- vacuum-separated HfO2 (001) slab containing 6 cation layers and constructed from the monoclinic structure (space group P21/c), 2×1 cell, bare, doped with 2 Gd for Hf and 1 O vacancy per 53 Å² cell, dopants in the outermost cation layer: one-shot HSE06 on r2SCAN+rVV10 orbitals and geometries (remark: the same calculation in r2SCAN+rVV10 missed its lab check; includes a lasting rearrangement of the host; the doped film is only metastable with the dopants in the middle) segregation energy referenced to dopants in the middle of the film (negative when segregation is favored) -1.047 eV per Gd
- vacuum-separated ZrO2 (-111) slab containing 6 cation layers and constructed from the monoclinic structure (space group P21/c), clean surfaces, 2 Gd substituting for Zr and 1 O vacancy per 44 Å² cell, dopants in the subsurface (second) cation layer: PBEsol on r2SCAN+rVV10 geometries (remark: the same calculation in r2SCAN+rVV10 missed its lab check) segregation energy referenced to dopants in the middle of the film (negative when segregation is favored) -0.333 eV per Gd
- vacuum-separated Hf0.5Zr0.5O2 (101) slab containing 6 cation planes and constructed from the tetragonal structure (space group P42/nmc), indexed on a 3.6 × 3.6 × 5.2 Å cell, Hf and Zr in alternate planes, bare, doped with 2 Gd for Hf and 1 O vacancy per 45 Å² cell, dopants in the second cation layer: one-shot HSE06 on r2SCAN+rVV10 orbitals and geometries (remark: the same calculation in r2SCAN+rVV10 missed its lab check; the doped film is only metastable with the dopants in the middle) segregation energy referenced to dopants in the middle of the film (negative when segregation is favored) -0.519 eV per Gd